Simulation summary

diamond-cubic Ge (space group Fd-3m), N-vacancy complex (NGe–VGe), at the measured lattice, charge -2, spin 1/2, about Cs symmetry, nucleus: Ge with 3 Ge at 2.48 to 2.53 Å, with the most spin, mean of 2 alike by HSE (remark: probably depends on the cell's size; sensitive to the k-mesh; the isotropic part lacks core polarization) → germanium-73 hyperfine tensor eigenvalue closest to zero -185 MHz, ⁷³Ge A-tensor principal component (second largest in magnitude) -187 MHz, ⁷³Ge principal hyperfine coupling constant (largest in magnitude) -206 MHz
alpha-quartz GeO2 (space group P3_121), Hf substitutional on Ge (HfGe), charge +1, spin 1/2, about C1 symmetry, nucleus: Ge with 4 O at 1.72 to 1.74 Å, 4.33 Å from the atom with the most spin by HSE (remark: the isotropic part lacks core polarization) → germanium-73 hyperfine tensor eigenvalue closest to zero 1.45 MHz, ⁷³Ge A-tensor principal component (second largest in magnitude) 1.54 MHz, ⁷³Ge principal hyperfine coupling constant (largest in magnitude) 1.58 MHz